Within ωB97X-D3(BJ), the ligand-exchange pathway from WO2Cl2 + SiH(CH3)3 to WH(O)2Cl + SiCl(CH3)3 in the gas phase is found to have a W-H distance (new bond in the first product) of 1.72 Å, a W-H Mayer bond order (new bond in the first product) of 0.97, a Hirshfeld charge on the W in the first product of 0.77 e, a Si-Cl distance (new bond in the second product) of 2.08 Å, a Si-Cl Mayer bond order (new bond in the second product) of 1.09 and a Hirshfeld charge on the Si in the second product of 0.39 e.
Within ωB97X-D3(BJ), the transition state of the gas-phase protolysis WH2Cp2 + CH3C(O)OH → WH(CH3C(O)O)Cp2 + H2 (singlet-state reaction) is found to have a W-H distance (breaking bond) of 2.30 Å, a W-H Mayer bond order (breaking bond) of 0.20, a H-O distance (breaking bond) of 1.82 Å, a H-O Mayer bond order (breaking bond) of 0.00, a W-O distance (forming bond) of 2.77 Å and a W-O Mayer bond order (forming bond) of 0.27.